Computed values

* free-standing (010) slab of polar orthorhombic (Pca21) ZrO2 with 6 cation layers, polar axis c, 2×1 cell, bare, doped with 2 La for Zr and 1 O vacancy per 54 Å² cell, dopants in the second cation layer: r²SCAN+rVV10 (remark: this method missed its lab check; the doped film is only metastable with the dopants in the middle) seg. energy w.r.t. mid-film (negative means favorable) -0.024 eV per La